InSe [P-3m1]
functional: vdW-DF3-opt2
magnetization M: 0.00 Bohr magnetons per atom

Zr4Fe7Si [R-3m, #166]
functional: DFT (r2SCAN)
remark: the magnetic order is undecided
magnetization M: 0.97 Bohr magnetons per atom

NiSnF4 [P-1, #2]
functional: r²SCAN+U
magnetization M: 0.00 Bohr magnetons per atom

K2VSbS5 [Pnma, #62]
functional: r²SCAN+rVV10
magnetization M: 0.00 Bohr magnetons per atom

ilmenite-type zinc tin trioxide [R-3, #148]
functional: DFT (r2SCAN)
magnetization M: 0.00 Bohr magnetons per atom

LaFeGe2O7 [P3_121, #152]
functional: r²SCAN+U
magnetization M: 0.00 Bohr magnetons per atom

TlSc2InTe4 [R-3m, #166]
functional: r²SCAN+rVV10
magnetization M: 0.00 Bohr magnetons per atom

Zn2TlSb2 [I4cm, #108]
functional: r²SCAN+rVV10
magnetization M: 0.00 Bohr magnetons per atom